When MnCdTe₂ (P3m1) is calculated with PET-OMat-S (machine-learned potential) (remark: not the ground state; without LO-TO splitting), the highest-frequency Γ mode without LO–TO splitting is 176 cm⁻¹.